Compound, Symmetry, Case, Theory, Remark, Result
"HCl adsorbate on the (110) face of fluorinated rutile GeO2, 5.6 terminal F/nm² and 5.6 bridging F/nm²", -, "non-dissociative adsorption, θ = 0.93 nm⁻²", HSE06-D3//r2SCAN+rVV10, not checked against measurements; depends on the slab's thickness, ΔE_ads (negative means binding) -0.27 eV
gas-phase reaction GeCl3(NHiPr) → GeCl3 + NHiPr, -, -, PBE0-D3(BJ), -, "Ge-L bond length in the reactant (L = leaving ligand, bound through N) 1.787 angstrom; summed Wiberg-Mayer bond order to the departing ligand 0.93; relaxed bond stiffness (inverse compliance) of the bond being cleaved 363 N/m; q_Bader(leaving ligand) in the reactant -0.43 e; vertical electronic dissociation energy (unrelaxed fragments) 335 kJ/mol"
native copper oxide modeled as Cu2O(100) with 5.6 bridging OH nm⁻², -, "reaction HfCl4 → HfCl3* + Cl* at a full inhibitor layer of (dimethylamino)trimethylsilane (bound by SiMe3(NMe2) + H* → SiC3H9* + C2H7N; 2.8 per nm²), 1.43 nm² surface unit cell, gas-phase pressure of 10 Pa", transition-state theory on r2SCAN+rVV10, "not checked against measurements; a product has no bond to the surface, and might desorb; a surface atom is drawn up, over an unknown barrier; with estimated vibrations", "decadic logarithm of the reverse reaction rate constant, k in s⁻¹, at 250 °C -4.8"
titanium monosilicide, "Pnma, orthorhombic", "freestanding [100]-oriented nanowire, 0.76 nm in diameter,, 20 atoms per unit cell, composition Ti10Si10, T = 300 K, transport along the wire axis", PBEsol on rescaled r2SCAN geometries, not checked against measurements; functionals differ widely on its moments, ballistic Landauer conductance at μ − EF = -0.2 eV 0.921 G₀; ballistic Landauer conductance at μ − EF = -0.1 eV 1.03 G₀; ballistic Landauer conductance at μ − EF = +0.1 eV 1.78 G₀; ballistic Landauer conductance at μ − EF = +0.2 eV 2.46 G₀
low-density non-crystalline InGaZnO4 (mass density 4.75 g/cm³), -, "O atom (bonded to 1 In and 2 Zn; 3.98 Å from the defect) at interstitial H (charge +1; as a hydroxyl; nearest metals Zn at 2.6 Å, Zn at 2.6 Å and In at 3.1 Å)", DFT-r2SCAN, such values missed their lab check; a learned potential made the glass, NQCC C_Q for ¹⁷O 5.09 MHz; quadrupole asymmetry parameter η 0.46
bare Ru(0001), -, "C atom (bonded to 2 C and S, and to Ru of the surface) of intact adsorbed PhSH, coverage 0.99 per nm²", r2SCAN on r2SCAN+rVV10 geometries, "at best metastable, as a reacted form is lower", "net Bader charge of the carbon atom in the ground state -0.27 e; final-state partial charge on C from Bader analysis, including the charge of the core hole -1.21 e; change in adsorbate Bader electron population from the ground state to the core-hole state (overestimates electron transfer) 0.95"
the aqueous reaction Si(NH2)(NHSiH3)3 + H2O → SiH3(NH2) + Si(OH)(NH2)(NHSiH3)2, -, "undissociated molecules at 1 mol/L in pure water, no explicit solvent", LC-ωPBE-D3(BJ)/SMD//B3LYP-D4, checked against only a few measurements, free-energy change ΔG from reactants to products at 25 °C -31.7 kJ/mol
gold, "Fm-3m, cubic", "manganese replacing gold at the 60-degree (1/2)⟨110⟩ dislocation, b = 1/2⟨110⟩, line direction ⟨110⟩, slip plane (111), defect spacing of 8.7 Å along the line", DFT-PBEsol, "the same calculation in r2SCAN missed its lab check in other metals; only the best place tried, as it's hardly bound or is repelled", "defect–dislocation binding energy, positive for attraction 0.02 eV"
V_O near the m-HfO2(001)/a-SiO2 interface, -, "distance from interface 1 into m-HfO2: 3.4 Å, site bonded to 3 hafnium atoms", DFT-HSE06, one site in one model, "net spin moment of the cell at charge -1 1 μ_B; minimum hafnium–hafnium separation across the vacancy in the -1 charge state 3.27 angstrom; largest Hirshfeld atomic magnetic moment, on Hf, in charge state -1 0.30 μ_B"
CH3C* on Cu(111), -, 0.9 nm² of surface per periodic cell, RPBE//rev-vdW-DF2, -, "average formation energy per adsorbate at a coverage of 7.8 nm⁻², relative to gas-phase CH4 and H2 3.78 eV; average formation energy per adsorbate at a coverage of 8.9 nm⁻², relative to gas-phase CH4 and H2 3.92 eV"
cyclo[CCHCHCHCH]* → cyclo[CCCHCHCH]* + H* on Co/Si-terminated CoSi(100), -, -, rev-vdW-DF2, not checked against measurements, ΔEr (each adsorbed species calculated separately) 0.58 eV
(2×1) Si0.5Ge0.5(100) with one hydrogen atom chemisorbed on each atom of the surface dimers, -, "etch step (*Si)GeH3 → *SiH + GeH2(g) (GeH2 leaving; once the site has reacted with 2 H2), Ge center with initial d(Ge–H) = 1.53, 1.53, 1.54 Å and d(Ge–Si) = 2.39 Å, breaking both the 1.53 and 2.39 Å bonds, cell area 1.22 nm²", r2SCAN+rVV10, may include the relief of strain in an etched pit; one random arrangement of the alloy, "change in perpendicular dipole moment per cell from the starting surface to the end of the step (positive towards the vacuum, any evolved gas removed) 0.02 e Å"
"single Ir atom on a freestanding hexagonal-phase SiO2 bilayer, pristine", -, -, r2SCAN+rVV10, this method missed its lab check, "binding strength at the deepest site, measured from the isolated atom (positive if bound) 1.19 eV; E_f at the lowest-energy site (μ_Ir = bulk Ir) 6.39 eV"
aluminum-terminated (100) face of theta-phase CuAl2 after adsorption of one chlorine atom per cell, -, "termination with the outermost layer 1.09 Å above the (Al) layer beneath it, 115 Å² surface supercell", r2SCAN + Boltzmann transport, this method missed its lab check on pure metals; the bare face reconstructs in this cell; includes a change of the whole surface's reconstruction, "diffusivity of surface scattering, 1 - p (0 if perfectly specular) 0.475; direction-averaged (ρ − ρ_bulk)·d per surface of a thick film 6.93 μΩ cm nm; thickness-normalised excess resistivity Δρ·d for one surface of a thick film, current in the [001] direction 5.76 μΩ cm nm; thickness-normalised excess resistivity Δρ·d for one surface of a thick film, current in the [010] direction 8.11 μΩ cm nm; non-specular (diffuse) scattering cross section per defect 0.8 Å²; ρt (defective) − ρt (clean), scaled to an areal defect density of 1 nm⁻² 0.12 μΩ cm nm"
extra thallium atom in CH2-bridged organosilicate glass (SiCOH) with a CH2 bridge fraction of 0.25, -, "net charge +1, mean of the cells", PBEsol on r2SCAN geometries, not checked against measurements; the glass is a bond-switching model, barrier to diffuse 10 Å from its lowest-energy site 0.91 eV
"the aqueous conversion of [Co(H3SiO4)(OH)(H2O)4] (octahedral, quartet, ligand bound by 1 O, protonated at O ×3) to [Co(H3SiO4)(OH)(H2O)3] (trigonal bipyramidal, quartet, ligand bound by 1 O, protonated at O ×3)", -, "balanced by liquid water; ligand, in any protonation state: silicate", r2SCAN-D4/SMD//B3LYP-D4 with no outer waters, not checked against measurements, ΔG°(25 °C) 6.0 kJ/mol
gaseous Zr(NH2)2, -, name: diamidozirconium, ωB97M-V//ωB97X-D3(BJ), a ground state's spin is unsure; spin-contaminated, ΔE(singlet → triplet) excluding zero-point energy 0.08 eV
rhodium aluminide, "Pm-3m, cubic", "oxygen interstitial defect (O_i), most stable position, O coordination: 2 Al", DFT-r2SCAN, "rough, from a coarse k-mesh", defect relaxation volume 12.5 Å^3
amorphous HfO2 with 6.7 OH/nm², -, "tricarbonyl(trimethylenemethane)ruthenium adsorbed on a full inhibitor layer of butylphosphonic acid (bound by BuPO3H2 + OH* → PC4H10O3* + H2O; 3.3 per nm²), 1.19 nm² surface unit cell, gas-phase pressure of 10 Pa", transition-state theory on rev-vdW-DF2//r2SCAN+rVV10, not checked against measurements; one patch of a glass that a learned potential made; with estimated vibrations, "common logarithm of the fraction of sites occupied by the intact molecule at equilibrium at 250 °C, disregarding reactions -9.4"
Al13 Ba7, "P-3m1, trigonal", r2SCAN-relaxed structure, DFT-HSE06, -, average Fermi velocity 6.64 ×10⁵ m/s
Sr-doped rock-salt MgO (2 Sr replacing Mg in 16 formula units), -, "one quasi-random cell, stress-free, space group Fmmm", r2SCAN+rVV10, not checked against measurements, average Sr bond length 2.347 angstrom; minimum Sr bond distance d_min 2.322 angstrom; effective number of neighbours coordinating strontium 6; largest Sr displacement magnitude u_max from ideal positions 0.01 angstrom; average Mg bond length 2.134 angstrom; minimum Mg bond distance d_min 1.985 angstrom
Si(110) with H termination away from the reaction site, -, "reaction PH2C(CH3)3(g) → PHC(CH3)3* + H* (dissociative adsorption) at two bonded surface atoms (bare Si and bare Si), cell cross-section 1.25 nm² parallel to the surface", rev-vdW-DF2//r2SCAN+rVV10, not checked against measurements, "adsorption energy of the reactant before it reacts (negative values mean binding) -1.40 eV; overall reaction energy, from the separated reactants to the product -1.97 eV"
two-atom system of uncharged V and Ni in free space, -, lowest-energy spin-unrestricted solution found, scalar-relativistic r2SCAN, "spin-contaminated, so the true ground state's may differ", Nα − Nβ at R = 0.25 Å 1; Nα − Nβ at R = 0.3 Å 1; Nα − Nβ at R = 1.8 Å 3; Nα − Nβ at R = 2 Å 3
rutile-type TiO2 with 2 substitutional Al on the Ti sublattice and 1 vacancy on the O sublattice per 8-formula-unit cell, -, "lowest arrangement found, (101) film strained 50% of the way to the lattice of SnO2, space group P1", r2SCAN+rVV10, not checked against measurements, average Al bond length 1.890 angstrom; minimum Al bond distance d_min 1.780 angstrom; effective number of neighbours coordinating aluminum 5.4; largest Al displacement magnitude u_max from ideal positions 0.28 angstrom; average Ti bond length 1.933 angstrom; minimum Ti bond distance d_min 1.750 angstrom
Si0.5Ge0.5(001) channel strained to Si with HfO2/SiO2 as gate dielectric, -, Ge atom (bonded to 3 Si at 2.37 to 2.40 Å and 1 Ge at 2.41 Å; 7.4 Å into the Si0.5Ge0.5 from the Si0.5Ge0.5/SiO2 interface at the channel's upper face) in a stack, r2SCAN ΔSCF on HSE06 geometries, atoms' shifts narrowly missed their lab check; one small model of the interface; the alloy is an ordered stand-in, Ge 2p chemical shift from the average binding energy in the bulk-like region of the Si0.5Ge0.5 0.00 eV
two-atom system of uncharged I and Hf in free space, -, "energy: CM frame, scattering: classical, potential: repulsive part, state: lowest found", scalar-relativistic LDA, not checked against measurements, diffusion cross section at 100 eV 5.77 Å²; diffusion cross section at 300 eV 3.68 Å²; diffusion cross section at 1000 eV 2.08 Å²; diffusion cross section at 3000 eV 1.17 Å²
gaseous W(CH3N(CH3)NH)F5, -, -, ωB97X-D3(BJ), -, dipole moment 7.93 D
gaseous ZnEt(NCO), -, name: ethyl(isocyanato)zinc, binary-encounter-Bethe (BEB) theory on Hartree-Fock orbitals with an ωB97M-V threshold, not checked against measurements, total electron ionization (EI) cross-section maximum 12.0 Å²; electron energy at which the ionization cross section peaks 86 eV
single NbOCl2 sheet adopting the NbOI2 crystal structure, -, "at +2% strain along the metal-oxygen chain axis with the other axis held, relaxed from a polar start", DFT-PBEsol, not checked against measurements, lattice constant along the metal-oxygen chain axis 3.946 Å; lattice constant along the halogen-bridged axis 6.650 Å; out-of-plane distance Δz between the two surface atomic planes 3.85 angstrom; metal dimerization (long minus short metal-metal distance across the halogen bridges) 0.792 Å; in-plane electric polarisation (P_2D) 204 pC/m; effective charge per metal atom averaged over the polar displacement 9.3 e
dissociation of adsorbed CH3CH2C into CH3CHC* and H* on Si-terminated t-MoSi2(112) (tetragonal), -, -, rev-vdW-DF2, not checked against measurements; the surface itself rearranges, ΔEr (each adsorbed species calculated separately) 0.12 eV
clean (0001)-oriented α-Al2O3 surface, -, "surface Al atom (bonded to H and 3 O; 0.6 Å above the adsorbate-free surface's top heavy atom) beside reacted trisilylamine (split into H8NSi3 (on Al and O) and H (on Al)), surface coverage 0.73 nm⁻²", HSE06 ΔSCF on r2SCAN+rVV10 geometries, "its lab check passed, but had no case like this; its calibration, in a metal, may not carry over; other products may be lower", Al 2p3/2 XPS peak position on a binding-energy scale zeroed at the adsorbate-free surface's vacuum level and calibrated with one measured line 77.55 eV
FeCl2 surface with (10-14) orientation, -, "top Fe atom (originally bonded to 5 Cl) carrying 1 acac (the surface has 1 Cl fewer), simulation cell with a 1.50 nm² cross-section parallel to the surface", r2SCAN+rVV10, -, "Bader atomic charge of Fe 1.34 e; Σq_Bader over the ligands -0.66 e; outward relaxation of the Fe atom 0.06 angstrom; shortest surface bond of the Fe atom 2.39 angstrom; remaining surface coordination of the Fe atom, ligands excluded 4"